| formula | space group | functional | diffusion Monte Carlo cohesive energy [eV/atom] |
|---|---|---|---|
| calcium tellurate | Pbcn | diffusion Monte Carlo on cohesion (with LDA's fixed nodes) | 4.33 |